Simulation summary

hybrid DFT (HSE06) gives PdAgZnCd (F-43m) an E_form of -0.32 eV/atom.